DFT results

- α-cristobalite SiO2(101) with 4.9 single silanols per nm², O atom (in C2H7O2Si; bonded to H and O; accepting an H bond from O, donating an H bond to O) of the adsorbed product of the step O-SiMe2(NMe2)* + H2O2 → O-SiMe2(OOH)* + HNMe2 (earlier: SiMe2(NMe2)2 binds at O-H and loses NMe2 as HNMe2), coverage 0.61 per nm²: r2SCAN ΔSCF on r2SCAN+rVV10 geometries (remark: its lab check passed, but had no case like this; the product may have lower forms; less sure, as electrons probably drifted into a level that the hole pulls down) core-level O 1s binding energy (from the vacuum level of the adsorbate-free surface, calibrated to one measured line) 539.28 eV, core-level O 1s binding-energy shift (relative to the substrate's own line) 1.31 eV, final-state (screening) part of the O 1s shift (relative to the substrate's own line) -0.05 eV